Simulation summary

- TaPd9Sn2 (space group P4/mmm): r²SCAN shear modulus 71 GPa, Young's modulus 188 GPa
- monoclinic La₂Mn₂Si₂N (space group C2/m, no. 12): r²SCAN bulk modulus 86 GPa
- orthorhombic Cd₃V₂O₈ (space group Cmce, no. 64): r²SCAN shear modulus 37 GPa, Young's modulus 100 GPa
- monoclinic Ba₈PtO₂ (space group C2/m, no. 12): r²SCAN volume 51 Å³/atom